AlGe2TaO6 (space group Fm-3m), at 2 GPa | PET-OMat-S (machine-learned potential) | cell volume per atom 11.4 Å³/atom